DFT results

When the product complex for Si(OCH3)3(CH2CH2CH3) + SiCl(OSiH3)3 → SiCl(OCH3)2(CH2CH2CH3) + Si(OCH3)(OSiH3)3 in the gas phase (singlet; second reactant: a molecular model of a chloride; surface modeled: silica) is calculated with ωB97X-D3(BJ), the length of the Si–O bond that is cleaved in the reaction is 3.54 Å, the Mayer bond order of the Si–O bond broken in the reaction is 0.00, the length of the Si–Cl bond that is cleaved in the reaction is 4.14 Å, the Mayer bond order of the Si–Cl bond broken in the reaction is 0.00, the Si-Cl bond distance (bond that forms during the reaction) is 2.08 Å and the bond order (Mayer) of the Si–Cl bond formed on going from reactants to products is 1.06.